Simulation summary

According to vdW-DF2, a neutral calcium vacancy defect (VCa) (8-fold site) in Ca-Mg-Ag compound Ca$_3$MgAg$_2$ (P4/mmm) (24-atom cell, from the pure elements) (remark: doubtful: it includes the strain energy of another functional's geometry) has a defect formation energy of 1.36 eV.